formula; case; theory; closest Al-Si separation at the solute atom [angstrom]; closest Al-W separation at the solute atom [angstrom]; Bader charge on the Al solute atom [e]; Voronoi atomic volume of segregated Al [Å^3]
aluminum substituting for silicon at the (211) twin boundary in C11b WSi2; most stable site, one solute atom per 0.85 nm²; r2SCAN; 2.55; 2.69; 1.97; 15.5